DFT results

formula, symmetry, method, calculated energy band gap [eV]
Ba2 I6 Na1 Tl1, P4/mmm, HSE06@PBE, 3.2